Calculated properties

According to r2SCAN, NiMn₃Zr₂ (P6₃/mmc) has an incompressibility of 108 GPa.

According to r2SCAN, Gd3AlO (P4/mbm) has an incompressibility of 79 GPa.

At the r2SCAN level, InMg₂SbN₄ (Pc) shows an incompressibility of 129 GPa.

At the r2SCAN level, Al₇YN₈ (Cm) shows an incompressibility of 188 GPa.